Computed values

vlasovite (Na2ZrSi4O11) in C2/c / r2SCAN / electron DOS mass m_de: 0.63 m₀ / conduction band effective density of states N_c at 300 K: 1.3e+19 cm^-3 / energy separation between the two lowest conduction bands: 0.34 eV / hole effective mass: 5.6 m₀ / m*_DOS,h: 5.8 m₀ / N_V (300 K): 3.5e+20 cm^-3
InAsO4 in Cmcm / r2SCAN / electron DOS mass m_de: 0.31 m₀ / conduction band effective density of states N_c at 300 K: 4.3e+18 cm^-3 / energy separation between the two lowest conduction bands: 3.13 eV / hole effective mass: 1.9 m₀ / m*_DOS,h: 2.2 m₀ / N_V (300 K): 8.5e+19 cm^-3
barium samarium scandium oxide BaSm2Sc2O7 in P4_2/mnm / r2SCAN / electron DOS mass m_de: 1.3 m₀ / conduction band effective density of states N_c at 300 K: 3.7e+19 cm^-3 / energy separation between the two lowest conduction bands: 0.00 eV / hole effective mass: 3.9 m₀ / m*_DOS,h: 7.7 m₀ / N_V (300 K): 5.3e+20 cm^-3
Mn(VO)2(PO4)2 in P2_1/c / r2SCAN+U / electron DOS mass m_de: 11 m₀ / conduction band effective density of states N_c at 300 K: 8.9e+20 cm^-3 / gap to the next-higher conduction band in the same spin channel: 0.00 eV / hole effective mass: 24 m₀ / m*_DOS,h: 17 m₀ / N_V (300 K): 1.7e+21 cm^-3
Cu3VTe2Se2 in Cmm2 / r2SCAN / electron DOS mass m_de: 2.6 m₀ / conduction band effective density of states N_c at 300 K: 1.1e+20 cm^-3 / energy separation between the two lowest conduction bands: 0.02 eV / hole effective mass: 0.53 m₀ / m*_DOS,h: 0.53 m₀ / N_V (300 K): 9.6e+18 cm^-3
C6H5N3O4 in P-1 / r2SCAN+rVV10 / electron DOS mass m_de: 8.8 m₀ / conduction band effective density of states N_c at 300 K: 6.5e+20 cm^-3 / energy separation between the two lowest conduction bands: 0.00 eV / hole effective mass: 15 m₀ / m*_DOS,h: 9.4 m₀ / N_V (300 K): 7.2e+20 cm^-3
RbAcSiO4 in P2_1/m / r2SCAN / electron DOS mass m_de: 0.45 m₀ / conduction band effective density of states N_c at 300 K: 7.6e+18 cm^-3 / energy separation between the two lowest conduction bands: 1.15 eV / hole effective mass: 4.3 m₀ / m*_DOS,h: 7.9 m₀ / N_V (300 K): 5.6e+20 cm^-3
Ca2GeSe4 in P21 / r2SCAN+rVV10 / electron DOS mass m_de: 0.69 m₀ / conduction band effective density of states N_c at 300 K: 1.4e+19 cm^-3 / energy separation between the two lowest conduction bands: 0.28 eV / hole effective mass: 1.4 m₀ / m*_DOS,h: 2.8 m₀ / N_V (300 K): 1.2e+20 cm^-3
RuHCl6 in C2/m / r2SCAN+rVV10 / electron DOS mass m_de: 5.3 m₀ / conduction band effective density of states N_c at 300 K: 3.1e+20 cm^-3 / gap to the next-higher conduction band in the same spin channel: 0.03 eV / hole effective mass: 2.8 m₀ / m*_DOS,h: 3.2 m₀ / N_V (300 K): 1.4e+20 cm^-3
RbHgSbSe3 in P2_1/c / r2SCAN+rVV10 / electron DOS mass m_de: 0.36 m₀ / conduction band effective density of states N_c at 300 K: 5.3e+18 cm^-3 / energy separation between the two lowest conduction bands: 0.65 eV / hole effective mass: 0.84 m₀ / m*_DOS,h: 1.2 m₀ / N_V (300 K): 3.4e+19 cm^-3
NiV2(PO4)3 in P-1 / r2SCAN+U / electron DOS mass m_de: 6.2 m₀ / conduction band effective density of states N_c at 300 K: 3.9e+20 cm^-3 / gap to the next-higher conduction band in the same spin channel: 0.00 eV / exchange splitting between the conduction band minima of the two spin channels: 1.05 eV / hole effective mass: 6.2 m₀ / m*_DOS,h: 4.3 m₀
uranophane (CaU2Si2O10(OH)2·5H2O) in P2_1 / r2SCAN / electron DOS mass m_de: 15 m₀ / conduction band effective density of states N_c at 300 K: 1.4e+21 cm^-3 / energy separation between the two lowest conduction bands: 0.00 eV / hole effective mass: 1.1 m₀ / m*_DOS,h: 1.8 m₀ / N_V (300 K): 6.3e+19 cm^-3
SrGeO2S in Cmcm / r2SCAN / electron DOS mass m_de: 0.44 m₀ / conduction band effective density of states N_c at 300 K: 7.2e+18 cm^-3 / energy separation between the two lowest conduction bands: 1.47 eV / hole effective mass: 1.9 m₀ / m*_DOS,h: 2.5 m₀ / N_V (300 K): 9.7e+19 cm^-3
C22H32N4O4 in P-1 / r2SCAN+rVV10 / electron DOS mass m_de: 3.8 m₀ / conduction band effective density of states N_c at 300 K: 1.9e+20 cm^-3 / energy separation between the two lowest conduction bands: 0.01 eV / hole effective mass: 11 m₀ / m*_DOS,h: 8.2 m₀ / N_V (300 K): 5.9e+20 cm^-3
potassium sodium chromium oxide K2NaCrO4 in I-4 / r2SCAN+U / electron DOS mass m_de: 7.1 m₀ / conduction band effective density of states N_c at 300 K: 4.7e+20 cm^-3 / gap to the next-higher conduction band in the same spin channel: 0.87 eV / hole effective mass: 16 m₀ / m*_DOS,h: 12 m₀ / N_V (300 K): 1e+21 cm^-3
C10H13BrO4S in P-1 / r2SCAN+rVV10 / electron DOS mass m_de: 14 m₀ / conduction band effective density of states N_c at 300 K: 1.3e+21 cm^-3 / energy separation between the two lowest conduction bands: 0.00 eV / hole effective mass: 11 m₀ / m*_DOS,h: 11 m₀ / N_V (300 K): 9.3e+20 cm^-3
barium copper bromide Ba2CuBr6 in P2_1/c / r2SCAN+rVV10 / electron DOS mass m_de: 12 m₀ / conduction band effective density of states N_c at 300 K: 9.8e+20 cm^-3 / gap to the next-higher conduction band in the same spin channel: 0.00 eV / exchange splitting between the conduction band minima of the two spin channels: 3.64 eV / hole effective mass: 4.0 m₀ / m*_DOS,h: 5.2 m₀
Hg2PdNpO6 in C2/m / r2SCAN / electron DOS mass m_de: 4.3 m₀ / conduction band effective density of states N_c at 300 K: 2.2e+20 cm^-3 / gap to the next-higher conduction band in the same spin channel: 0.31 eV / hole effective mass: 2.5 m₀ / m*_DOS,h: 6.5 m₀ / N_V (300 K): 4.2e+20 cm^-3
K2La2O(BO3)2 in P21/c / r2SCAN / electron DOS mass m_de: 1.1 m₀ / conduction band effective density of states N_c at 300 K: 2.9e+19 cm^-3 / energy separation between the two lowest conduction bands: 0.21 eV / hole effective mass: 9.4 m₀ / m*_DOS,h: 9.6 m₀ / N_V (300 K): 7.5e+20 cm^-3
TlPbO(AsO4) in C2/c / r2SCAN / electron DOS mass m_de: 3.9 m₀ / conduction band effective density of states N_c at 300 K: 1.9e+20 cm^-3 / energy separation between the two lowest conduction bands: 1.76 eV / hole effective mass: 3.2 m₀ / m*_DOS,h: 9.2 m₀ / N_V (300 K): 7e+20 cm^-3
lithium mercury iodide Li6HgI8 in Fm-3m / r2SCAN+rVV10 / electron DOS mass m_de: 0.30 m₀ / conduction band effective density of states N_c at 300 K: 4.1e+18 cm^-3 / energy separation between the two lowest conduction bands: 3.25 eV / hole effective mass: 1.4 m₀ / m*_DOS,h: 4.4 m₀ / N_V (300 K): 2.3e+20 cm^-3
LiSr2(CN2)I3 in Fd-3m / r2SCAN / electron DOS mass m_de: 1.0 m₀ / conduction band effective density of states N_c at 300 K: 2.6e+19 cm^-3 / energy separation between the two lowest conduction bands: 0.00 eV / hole effective mass: 3.8 m₀ / m*_DOS,h: 7.6 m₀ / N_V (300 K): 5.3e+20 cm^-3
MnO(PO4) in C2/c / r2SCAN+U / electron DOS mass m_de: 6.6 m₀ / conduction band effective density of states N_c at 300 K: 4.2e+20 cm^-3 / gap to the next-higher conduction band in the same spin channel: 0.73 eV / hole effective mass: 6.6 m₀ / m*_DOS,h: 8.6 m₀ / N_V (300 K): 6.4e+20 cm^-3
ordered LiSn0.5Ge0.5Se2 in Cm / r2SCAN+rVV10 / electron DOS mass m_de: 0.90 m₀ / conduction band effective density of states N_c at 300 K: 2.1e+19 cm^-3 / energy separation between the two lowest conduction bands: 1.14 eV / hole effective mass: 0.56 m₀ / m*_DOS,h: 3.1 m₀ / N_V (300 K): 1.4e+20 cm^-3